First-principles data

La/P co-substituted Pca2₁ Hf0.5Zr0.5O2 (La on 3.12% of cation sites, P on 3.12% of cation sites), σ = 0, single SQS configuration, Hf15Zr15LaPO64 / r2SCAN+rVV10 / effective coordination number of phosphorus: 4.0 / mean bond distance of P to its bonded neighbours: 1.567 Å / effective coordination number of oxygen: 3.2 / mean bond distance of O to its bonded neighbours: 2.098 Å